Simulation summary

N on O's site in a stack of amorphous HfO2 between TiN(001) electrodes with 5.2 more O per nm², 9.5 Å from the electrode's outer plane at interface 1, in the amorphous HfO2, at a site bonded to 4 Hf, 8.6×10¹³ per cm² by LAK (remark: one site in one model) → charge state of the defect when the electrode sets the Fermi level -1 e, defect-induced gain in Bader electrons of the electrode -0.34, charge state of the N atom by Bader charge partitioning -1.79 e